1. MgGeP2 (I-42d, no. 122): evGW0 computed bandgap 2.4 eV [experiment: MgGeP2 (sphalerite, F-43m): band gap 2.0 eV]
2. Li2TeS3 (P21/c, no. 14), (011) facet: r2SCAN+rVV10 γ_surf 0.3 J m⁻²
3. Pd5AlP (P4/mmm), (110) surface: r²SCAN γ_surf 1.7 J m⁻²
4. Cd2SnGeP4 (I-4, no. 82): r²SCAN ρ 4.68 g/cm^3, decomposition energy ΔEd (compound minus competing phases) 3 meV per atom, cohesive energy per atom 3.02 eV per atom
5. Ti2MoIr (Fm-3m, no. 225), (111) facet: r2SCAN+rVV10 γ_surf 3.2 J m⁻²
6. Tb2Co2Al (Immm, no. 71), (001) facet: r²SCAN (remark: on (001), next to Co and Tb, at a higher saddle than the lowest, with the bond at 1.18 Å) TS energy for N2 bond scission calculated with the r2SCAN meta-GGA -0.333 eV
7. Ti3MoB4 (Pm, no. 6), (012) facet: r²SCAN (remark: on the TiMoB2 side of (012), next to B, Mo and Ti) adsorption energy ΔE_ads of H2 dissociated into neighboring fragments, calculated with r2SCAN -1.39 eV
8. TlAlSiO4 (P21/c, no. 14): r2SCAN+rVV10 total magnetic moment per atom 0.0 μB/atom
9. PdPt2Te6 (P-31m, no. 162): r2SCAN+rVV10 interlayer slip barrier per unit area 10.79 meV/Å^2, interlayer sliding barrier (at the harder gap if there are two) 10.79 meV/Å^2
10. Zr3TiO8 (P1): r2SCAN+rVV10 total magnetic moment per atom 0.0 μB/atom
11. YZr2N3 (I4/mmm, no. 139): GGA-PBEsol formation energy per atom -1.9 eV per atom
12. Rb3K3Zn4Sn3Se13 (R3m, no. 160): r2SCAN+rVV10 total magnetic moment per atom 0.0 μB/atom
13. Heusler ScAu2In: r²SCAN formation energy per atom -0.7 eV per atom
14. Zn2BeSe3 (I-4m2): r2SCAN+rVV10 compression modulus 72 GPa
15. MnAu (P4/mmm, no. 123): r²SCAN lowest E_f (antisite pair) 1.28 eV
16. Ag4BiIn3(SeO4)8 (C2/m), (31-1) surface: r²SCAN γ_surf 0.4 J m⁻²